hydroxylated monoclinic HfO2(001), with 7.6 bridging OH per nm², surface Hf atom (bonded to 6 O, and to N of the adsorbate; 1.0 Å below the adsorbate-free surface's top heavy atom) beside reacted HfCp(NMe2)3 (turned into C11H24HfN3 (with H from the slab, on Hf and O)), coverage 0.95 per nm² by r2SCAN ΔSCF on r2SCAN+rVV10 geometries (remark: its lab check passed, but had no case like this; other products may be lower; less sure for a transition metal in a compound) => core-level Hf 4f7/2 binding-energy shift (relative to the substrate's own line) 0.20 eV, initial-state part of the Hf 4f7/2 shift (relative to the substrate's own line) 0.20 eV, final-state (screening) part of the Hf 4f7/2 shift (relative to the substrate's own line) 0.00 eV